Simulation summary

At the MS2 level, InGaN2 (P-4m2, no. 115) (remark: doubtful: it includes the strain energy of another functional's geometry) shows a mixing energy relative to GaN and InN in the F-43m structure of 37.46 meV per atom.
According to SCAN+rVV10, In3GaN4 (P-43m) has a mixing energy relative to GaN and InN in the F-43m structure of 32.44 meV per atom.